Calculated properties

formula; system; functional; remark; base-10 logarithm of the desorption rate constant in s⁻¹ at 200 °C; base-10 logarithm of the desorption rate constant in s⁻¹ at 300 °C; base-10 logarithm of the desorption rate constant in s⁻¹ at 400 °C
AlCl on Al-terminated NiAl(100); -; detailed balance with unit sticking on optB88-vdW//rev-vdW-DF2; the same calculation in rev-vdW-DF2 missed its lab check on binding energies; -11.4; -6.7; -3.4
Cu(Me-amd) adsorbed on Al/Cu-terminated η2-CuAl(001) (axes b < c < a); Me-amd: N,N'-dimethylacetamidinate; detailed balance with unit sticking on rev-vdW-DF2; this method missed its lab check on binding energies; -26.9; -18.8; -13.1